- second activated complex formed when an aqueous OH⁻ ion cleaves the silicon–oxygen bond of the SiO$_2$ model compound Si(OH)$_3$-OSi(OH)$_3$, no further explicit waters, etchant at 1 mol/L, associative path; at this point: Si-O breaks: B3LYP-D4/C-PCM Si-O distance (bond to the leaving group) 2.257 Å, magnitude of the imaginary frequency 181 cm-1
- gas-phase reaction Sc(mmp)3 → Sc(mmp)2 + mmp, mmp: 1-methoxy-2-methyl-2-propoxo: PBE0-D3(BJ) (remark: not checked against measurements) bond dissociation enthalpy at 298 K 516.8 kJ/mol, reaction entropy at 298 K and 1 bar 230 J/(mol K)
- the aqueous cleavage of the Si-O bond of Si(OH)3-OTi(OH)3 (a cluster model of a silicate of Ti) by water, 3 further explicit waters, in pure water, associative path: PBE0-D3(BJ)/SMD//B3LYP-D4 (remark: this method missed its lab check; the metal has fewer neighbors than in many solids, so may react far more easily than its film; the metal may hold too few waters; forms with a further bridge, which can be much lower, were left out) Gibbs energy barrier at 25 °C (largest rise from the reactants or any minimum reached first) 76.5 kJ/mol, log10 of the Eyring rate per bond in s⁻¹ (25 °C, in pure water) -0.6
- gas-phase dissociation AlMe2 → AlMe + CH3: ωB97M-V//ωB97X-D3(BJ) (remark: not checked against measurements) bond dissociation energy at 0 K 1.77 eV
- vacancy left by removing one Ti atom from the Si/Ti-terminated (010) surface of FeB-type TiSi, unreconstructed: DFT-r2SCAN (remark: not checked against measurements; may include the magnetism of the slab's underside; uses lower magnetic states in which it wasn't relaxed; this ideal face wouldn't be stable in equilibrium) Vineyard attempt frequency (along [001]) 64 THz, magnitude of the saddle's imaginary frequency (along [001]) 2.5 THz
- H$_2$O on an otherwise clean Pt(111) surface, molecular adsorption, coverage 0.94 nm⁻²: vdW-DF2 (remark: the same calculation in r2SCAN+rVV10 missed its lab check) adsorption energy (negative if bound) -0.28 eV
- otherwise hydrogen-terminated Si(110) surface, reaction SiH4(g) → SiH3* + H* (dissociative adsorption; SiH3 goes to the Ge atom and H to the Si atom) at two bonded surface atoms (bare Si and bare Ge), 1.25 nm² surface cell: transition-state theory on HSE06-D3(BJ)//r2SCAN+rVV10 with a ωB97M-V cluster correction (remark: r2SCAN+rVV10 missed its lab check on barriers) log10 of the rate of crossing the barrier in s⁻¹ (from the gas at 1 Torr, per free site, 400 °C) 0.6, log10 of the rate of crossing the barrier in s⁻¹ (from the gas at 1 Torr, per free site, 600 °C) 1.1, log10 of the rate of crossing the barrier in s⁻¹ (from the gas at 1 Torr, per free site, 800 °C) 1.5, log10 of the rate of crossing the barrier in s⁻¹ (from the gas at 1 Torr, per free site, 1000 °C) 1.7, log10 of the rate constant of crossing the barrier in s⁻¹ (from the adsorbed state, 400 °C) 7.6, log10 of the rate constant of crossing the barrier in s⁻¹ (from the adsorbed state, 600 °C) 8.5
- low-density non-crystalline InGaZnO$_4$ (mass density 4.75 g/cm³), O atom (bonded to 1 In, 2 Ga and 1 Zn; 2.89 Å from the defect) at interstitial H (charge -1; as a hydroxyl; nearest metals Ga at 2.3 Å, Zn at 2.4 Å, In at 2.6 Å, Zn at 2.9 Å and In at 3.0 Å): DFT-r2SCAN (remark: not checked against measurements; a learned potential made the glass; metals trap two of the electrons, and in HSE06 such forms are almost never as stable as charge +1; without the cell's charged background, about 0.2 eV higher per unit of positive charge; with the core hole its sign may differ) initial-state O 1s binding-energy shift (relative to its element's mean in the defect-free film) 0.60 eV, initial-state O 1s binding-energy shift (relative to the same atom without the defect) -0.05 eV
- additional C atom in a-Ta$_4$N$_5$, averaged over structural models, ZPE neglected: RPBE on rescaled r2SCAN geometries (remark: not checked against measurements; the glass itself settled at a site, which makes this unsure; a learned potential made the glass) solution energy at the most stable site (per atom, from diamond) 0.19 eV
- gas-phase reaction Si(OCH3)3(CH2CH2CH3) + Si(NH2)4 → Si(NH2)(OCH3)2(CH2CH2CH3) + Si(NH2)3(OCH3), second reactant: a molecular model of an amino group; surface modeled: silicon nitride: r2SCAN-D4//ωB97X-D3(BJ) (remark: not checked against measurements; a lower saddle may exist) transition-state enthalpy at 298 K (relative to the separated reactants, singlet path, step 2 of 2) 69.1 kJ/mol
- layered hexagonal (held flat) AlN with Be on 8.33% of the cation sites and O on 8.33% of the anion sites, stress-free, one quasi-random Al44Be4N44O4 cell: DFT-PBEsol (remark: the same calculation in HSE06 missed its lab check) theoretical band gap (counting any defect levels) 3.30 eV
- hydroxylated monoclinic HfO$_2$(-111) surface with 2.3 terminal and 2.3 bridging OH groups per nm², MoO2Cl2 adsorbed, 1.31 nm² supercell: r2SCAN+rVV10 change in the cell's dipole moment on adsorption (positive if its positive end points outward) -0.36 e Å, zero-point correction to the adsorption energy 0.05 eV, harmonic entropy of adsorption (250 °C, 1 bar) -200 J/(mol K)